At the rev-vdW-DF2 level, the band of the Hf-O stretch of OH bonded to Hf (mixed with the bend of OH bonded to Hf; the 2nd highest in wavenumber of 3 such; one mode per cell) at the reacting site before the step Hf-O-H* + SiCl4 → Hf-O-SiCl3* + HCl (earlier: HfCl4 binds at O-H and loses Cl as HCl, then H2O replaces the grafted group's Cl with OH, releasing HCl (three times)) on α-cristobalite SiO2(101) with 4.9 single silanols per nm² (1.6 nm² cell) shows a mean bond length ⟨r⟩ of the stretching bonds of 1.995 Å.